Crystal  Space group  Functional  Result
FeCo5Al6  No. 65  r²SCAN  mean net atomic charge of Fe from Bader analysis -2.14 e; mean net atomic charge of Co from Bader analysis -2.04 e; mean net atomic charge of Al from Bader analysis 2.05 e
ScMgIn2  No. 63  r²SCAN  mean net atomic charge of Sc from Bader analysis 1.33 e; mean net atomic charge of Mg from Bader analysis 1.44 e; mean net atomic charge of In from Bader analysis -1.38 e
Ca6Mg3Al  P21/m  r²SCAN  mean net atomic charge of Ca from Bader analysis 1.17 e; mean net atomic charge of Mg from Bader analysis -1.48 e; mean net atomic charge of Al from Bader analysis -2.55 e
Ag2PbGeSe4  No. 23  r2SCAN+rVV10  mean net atomic charge of Ag from Bader analysis 0.32 e; mean net atomic charge of Pb from Bader analysis 1.06 e; mean net atomic charge of Ge from Bader analysis 1.02 e; mean net atomic charge of Se from Bader analysis -0.68 e
CoRh4Al5  P4/mmm  r²SCAN  mean net atomic charge of Co from Bader analysis -1.87 e; mean net atomic charge of Rh from Bader analysis -2.11 e; mean net atomic charge of Al from Bader analysis 2.06 e
BaHfSe3  C2/c  r2SCAN+rVV10  mean net atomic charge of Ba from Bader analysis 1.53 e; mean net atomic charge of Hf from Bader analysis 2.05 e; mean net atomic charge of Se from Bader analysis -1.19 e
Ba2CoMoO6  Fm-3m  r2SCAN+U  mean net atomic charge of Ba from Bader analysis 1.60 e; mean net atomic charge of Co from Bader analysis 1.44 e; mean net atomic charge of Mo from Bader analysis 2.86 e; mean net atomic charge of O from Bader analysis -1.25 e
Sr2CaSnH2  No. 63  r2SCAN+rVV10  mean net atomic charge of Sr from Bader analysis 1.34 e; mean net atomic charge of Ca from Bader analysis 1.40 e; mean net atomic charge of Sn from Bader analysis -2.49 e; mean net atomic charge of H from Bader analysis -0.79 e
PdCuAl3  P3m1  r²SCAN  mean net atomic charge of Pd from Bader analysis -3.12 e; mean net atomic charge of Cu from Bader analysis -1.75 e; mean net atomic charge of Al from Bader analysis 1.62 e
Mg2FeTeO6  P1  r2SCAN+U  mean net atomic charge of Mg from Bader analysis 1.76 e; mean net atomic charge of Fe from Bader analysis 1.50 e; mean net atomic charge of Te from Bader analysis 3.39 e; mean net atomic charge of O from Bader analysis -1.40 e
LaMgPd  No. 62  r²SCAN  mean net atomic charge of La from Bader analysis 1.27 e; mean net atomic charge of Mg from Bader analysis 1.29 e; mean net atomic charge of Pd from Bader analysis -2.56 e
Y3Rh2In3  No. 189  r²SCAN  mean net atomic charge of Y from Bader analysis 1.62 e; mean net atomic charge of Rh from Bader analysis -1.60 e; mean net atomic charge of In from Bader analysis -0.55 e